trigonal MgPd$_3$Cu$_2$ in P-3m1 was studied in AM05, where its reflectance (589 nm) equals 63.48 %, its refractive index at 589 nm equals 2.211, its imaginary part of the refractive index at 589 nm equals 3.730, its refractive index at 193 nm equals 1.063 and its imaginary part of the refractive index at 193 nm equals 1.344. rhombohedral Ga$_3$AlNAs$_3$ in R3m was studied in MVS, where its reflectance (589 nm) equals 24.65 %, its refractive index at 589 nm equals 2.955, its imaginary part of the refractive index at 589 nm equals 0.209, its refractive index at 193 nm equals 1.890 and its imaginary part of the refractive index at 193 nm equals 2.471. tetragonal ScCoC$_2$ in P4/nmm was studied in SOGGA, where its reflectance (589 nm) equals 52.59 %, its refractive index at 589 nm equals 2.821, its imaginary part of the refractive index at 589 nm equals 3.034, its refractive index at 193 nm equals 1.551 and its imaginary part of the refractive index at 193 nm equals 1.723. Within r2SCAN, Zr4TiIn5 in P4/mmm is found to have a reflectance (589 nm) of 46.96 %, a refractive index at 589 nm of 3.083, an imaginary part of the refractive index at 589 nm of 2.565, a refractive index at 193 nm of 1.187 and an imaginary part of the refractive index at 193 nm of 2.901. tetragonal Cd$_3$PbS$_3$Se in P4/mmm was studied in WC, where its reflectance (589 nm) equals 40.65 %, its refractive index at 589 nm equals 4.154, its imaginary part of the refractive index at 589 nm equals 1.196, its refractive index at 193 nm equals 1.265 and its imaginary part of the refractive index at 193 nm equals 1.681. Within r2SCAN, tetragonal Nb$_5$Mn$_4$Rh in P4/mmm is found to have a reflectance (589 nm) of 60.63 %, a refractive index at 193 nm of 0.881 and an imaginary part of the refractive index at 193 nm of 2.945. orthorhombic K$_2$PdO$_2$ in Cmc2$_1$ was studied in HSE06 (remark: doubtful), where its reflectance (589 nm) equals 11.06 % and its imaginary part of the refractive index at 589 nm equals 0.000. Within r2SCAN, cubic ScHfIn$_4$ in F-43m is found to have a reflectance (589 nm) of 63.91 %, an imaginary part of the refractive index at 589 nm of 4.400, a refractive index at 193 nm of 0.607 and an imaginary part of the refractive index at 193 nm of 2.487. cubic Ra$_2$LaOsO$_6$ in Fm-3m ((001) plane strained biaxially by +2%) was studied in PBEsol, where its reflectance (589 nm) equals 20.34 %, its refractive index at 589 nm equals 2.642, its imaginary part of the refractive index at 589 nm equals 0.045, its refractive index at 193 nm equals 2.590 and its imaginary part of the refractive index at 193 nm equals 1.595. orthorhombic MgAg$_3$ in Pmmn was studied in TM, where its reflectance (589 nm) equals 89.76 %, its imaginary part of the refractive index at 589 nm equals 4.192, its refractive index at 193 nm equals 0.824 and its imaginary part of the refractive index at 193 nm equals 1.312. rhombohedral LiRuS$_3$ in R-3 was studied in mBJ, where its reflectance (589 nm) equals 36.94 %, its refractive index at 589 nm equals 1.513, its imaginary part of the refractive index at 589 nm equals 1.812, its refractive index at 193 nm equals 1.230 and its imaginary part of the refractive index at 193 nm equals 0.833. cubic PdPt$_3$Ga$_8$ in Pm-3m was studied in PBEsol, where its reflectance (589 nm) equals 60.07 %, its imaginary part of the refractive index at 589 nm equals 2.645 and its imaginary part of the refractive index at 193 nm equals 1.742.